Computed values

Formula & Theory & Remark & ΔH$_{rxn}$ at 298 K [kJ/mol] \\
\hline
gas-phase formation of SnHCl and GeH$_{3}$Cl from SnCl$_{2}$ and GeH$_{4}$ via ligand exchange & PBE0-D3(BJ)//ωB97X-D3(BJ) & not checked against measurements & 83.9 \\